Calculations on the (112̄0) surface plane of Ca₂NCl (calcium nitride chloride) in R3̄m (film thickness 7.2 Å) with PBE yield a calculated minimum direct band gap of 1.558 eV.
Calculations on ordered In₀.₆Ga₀.₄As₀.₂Sb₀.₈ in Cm with LDA yield a V/N of 30.0 Å^3/atom.
Calculations on the (100) surface plane of ordered Hf₀.₅Zr₀.₅C in P4/nmm (film thickness 8.2 Å) with PBE yield a DOS within ~0.2 eV of E_F of 0.421 states/eV per atom.
Calculations on Br_{Te} in 1T-palladium ditelluride ((0001)-oriented, in-plane biaxial strain of +0.8%, 1 of 18 sites doped) with PBE (remark: doubtful: it includes the strain energy of another functional's geometry) yield a substitution energy E_sub of 0.04 eV.
With PBE+D3(BJ), we obtain for ordered W₀.₅Mo₀.₅S₀.₇₅Se₁.₂₅ in P3m1 a unit-cell parameter a of 3.228 Å and a lattice constant c of 25.04 Å.
With PBEsol, we obtain for the (010) surface plane of Ti₂HfSi₃C₆ in Cm (film thickness 4.8 Å) (remark: doubtful: it includes the strain energy of another functional's geometry) a surface formation energy of 2.21 J/m^2.
With PBE, we obtain for the (110) surface plane of SnPbO₂ in Imma (film thickness 3.9 Å) a surface formation energy of 0.32 J/m^2.
With PBEsol, we obtain for the (001) surface plane of monoclinic hafnium dioxide in P2₁/c (film thickness 5.2 Å) an electron affinity of 2.80 eV. Experimentally, HfO2 (phase not stated) has an electron affinity of 2.7 eV.